We ran DFT-r2SCAN on HfMoMnCo3Zn2 (space group #25) and found that its volume per atom is 13 A^3/atom. We ran DFT-r2SCAN on NdCrS3 (space group #62) (remark: 4f levels left out) and found that its theoretical direct gap E_g^dir is 0.61 eV. We ran DFT-r2SCAN on Fe6PdCuAl8 (space group P4/mmm) and found that its volume per atom is 13 A^3/atom. We ran an optimally tuned hybrid with spin-orbit coupling on Bi2S3 (space group R-3m) and found that its theoretical E_gap is 0.6 eV. In the lab, Bi2S3 (Pnma) shows a band gap of 1.3 eV (298 K). When Sb2F5 (space group #5) is calculated with r²SCAN+rVV10, the heat of formation is -2.4 eV/atom. We ran DFT-PBEsol on MgCoN (space group P42/mmc) and found that its elastic shear modulus is 65 GPa and its modulus of elasticity is 166 GPa. When Sn3NbTe5 (space group #1) is calculated with r²SCAN+rVV10, the ρ is 6.59 g/cm^3, the decomposition energy ΔE_d (compound minus competing phases) is 19 meV/atom, the E_coh is 3.65 eV/atom and the density of states at the Fermi level is 0.27 per eV per atom. When LiReO4 (space group #217) is calculated with DFT-HSE06, the theoretical direct gap E_g^dir is 6.00 eV. We ran r²SCAN+rVV10 on TaCN3 (space group #36) and found that its volume per atom is 11 A^3/atom. When MnV4O5 (space group C2/m) is calculated with r²SCAN+U, the theoretical E_gap is 1.8 eV. When GaCrMoTe4 (space group P21/m) is calculated with r²SCAN+rVV10 (remark: the magnetic order is undecided), the maximum local moment m_max is 3.43 μ_B, the saturation magnetic polarisation J_s is 0.21 T and the Fermi-level spin polarization magnitude is 30 %. We ran DFT-r2SCAN on ErMn2Si2 (space group #139) (remark: 4f moments left out) and found that its magnetic moment is 0.0 μ_B/atom. When LaIrSi (space group P4/nmm) is calculated with r²SCAN+rVV10, the heat of formation is -1.0 eV/atom. We ran DFT-r2SCAN on InAlO (space group P3) and found that its heat of formation is -1.8 eV/atom. When NaSrCd2GeBi (space group P-3m1) is calculated with G₀W₀@HSE06 with spin-orbit coupling, the class margin from G₀W₀ quasiparticle energies is 0.06 eV. When MnCo2Ga4 (space group #166) is calculated with DFT-r2SCAN, the volume per atom is 13 A^3/atom. We ran DFT-r2SCAN on MnFeHfN3 (space group #186) and found that its ρ is 7.75 g/cm^3, its decomposition energy ΔE_d (compound minus competing phases) is 33 meV/atom and its E_coh is 5.70 eV/atom. When Nb4MoN3 (space group I4mm) is calculated with DFT-r2SCAN, the B_0 is 288 GPa. When MnFe7B4 (space group Amm2) (double counting: fixed, bands: pbesol, kelvin: 600) is calculated with PBEsol+DMFT at 600 K with a fixed double counting, the magnetic-ion character at the poorer band edge in DMFT, set to 0 if gapless or if a wide band determines the gap is 0.00 %. We ran DFT-r2SCAN on V14Mn11C10 (space group I4/m) and found that its maximum local moment m_max is 3.38 μ_B, its saturation magnetic polarisation J_s is 0.59 T and its Fermi-level spin polarization magnitude is 0.00 %. When Ba2PtSiO6 (space group #164) is calculated with DFT-r2SCAN, the volume per atom is 14 A^3/atom. We ran r²SCAN+rVV10 on Au2CmBr5 (space group #2) and found that its heat of formation is -1.0 eV/atom. When La2FeNiSi2 (space group #129) (double counting: fixed, kelvin: 600) is calculated with PBEsol+DMFT at 600 K with a fixed double counting, the magnetic-ion character at the poorer band edge in DMFT, set to 0 if gapless or if a wide band determines the gap is 0.00 %. We ran DFT-PBEsol on Ti2Co3RhIn2 (space group #129) and found that its heat of formation is -0.4 eV/atom.